## triclinic ordered Sc0.4In0.2Ga0.4N in P-1, no. 2
HSE06 results
computed lowest direct bandgap: 3.052 eV

## trigonal Ga3N2Sn2Ti in P3m1, no. 156
PET-OMat-S (machine-learned potential) results
remark: without LO-TO splitting
highest phonon wavenumber at q = 0 (without LO–TO splitting): 706 cm^-1

## orthorhombic AsGa4Te3 in Cmmm, no. 65
HSE06 results
computed band gap Eg: 0.00 eV

## rhombohedral O2Y3 in R-3m, no. 166
r2SCAN results
atomic volume: 18.0 Å³/atom